Calculated properties

cubic VSi (#198)
functional: DFT (PBEsol)
DOS within ~0.2 eV of E_F: 0.497 states/eV per atom